Computed values

formula	space group	case	theory	remark	ionization potential (IP) [eV]	experiment
zinc blende aluminum arsenide(110) slab	F-43m	16.1 Å slab	TPSS	-	5.40	AlAs (F-43m): ionisation energy = 6 eV
HfZr2S3Se3	-	neutral Zr vacancy (site 2 of 2) in a sheet, 27-atom cell	r²SCAN	doubtful	6.55	-
ScSb3Se4Te2	Pm	isolated sheet, 1 monolayer	MVS	doubtful	4.92	-
HfS2Cl2	C2/m	isolated sheet, 1 monolayer	rev-vdW-DF2	-	6.35	-
CdInPSe(11-20) slab	R3m	4.2 Å slab	r²SCAN	-	5.83	-
Ba4SbBr5(110) slab	C2/m	4.7 Å slab	r²SCAN	-	3.92	-
Pb3S2Se(010) slab	P21/m	12.0 Å slab	r²SCAN	-	4.59	-
TaVO5(100) slab	P4/n	3.4 Å slab	GGA-PBEsol	doubtful: the cell's symmetry or starting geometry may have kept it from a lower structure	6.56	-
yttrium oxide (Y2O3)	-	(001) slab, ≈13 Å thick, Y → Lu substitution at the outermost Y sites	HISS	-	5.96	-
WMoSSe3	-	neutral Se vacancy (site 2 of 3) in a sheet, 36-atom cell	r²SCAN-L	doubtful	5.57	-
LaHS2(100) slab	P21/m	15.6 Å slab	HSEsol	-	6.29	-
CoTeBr	C2/m	isolated sheet, 2-layer-thick film	r²SCAN+rVV10	-	5.40	-